A 2D sheet of monoclinic Nb$_{2}$PtSe$_{6}$ [C2/m, No. 12] (layer count 2) was studied in r2SCAN+rVV10+SOC, where its density of states within about 0.2 eV of the Fermi level equals 0.185 states/eV per atom.

P substituting for As (site 1 of 2) in monoclinic As$_{3}$Cd$_{2}$SbSn$_{2}$ [C2, No. 5] (1 out of 12) was studied in HISS+SOC, where its calculated widest gap near the Fermi level equals 0.328 eV and its calculated gap between filled and empty levels equals 0.328 eV.

Within HSE06, the (010) surface of Cs2PdBi2 [Cmcm] (22.7 Å film) is found to have an ionization potential of 2.6 eV.

Within PET-MAD-S 1.6+D3(BJ) (machine-learned potential), trigonal ordered Cs$_{0.5}$Na$_{2.5}$Bi [P3m1, No. 156] is found to have a bulk modulus of 14 GPa.

A (010) film of Sc3Ta2NbC6 (about 14 Å thick ({11-20} on the underlying hexagonal axes), with Y for the outermost Sc) was studied in HISS, where its work function equals 3.4 eV.

Within HSE06, Ge substituting for Ga in rhombohedral CdGaSSb [R3m, No. 160] (1 out of 7) is found to have a calculated widest gap near the Fermi level of 0.739 eV and a calculated gap between filled and empty levels of 0.000 eV.

The (001) surface of Au5Zn2Al2 [C2/m] (10.4 Å film) was studied in TM, where its work function equals 4.5 eV.

The (110) face of cubic AuInSb [F$\bar{4}$3m, No. 216] (film thickness 11.8 Å) was studied in LDA (remark: doubtful: it includes the strain energy of another functional's geometry), where its surface energy equals 0.6 J/m2.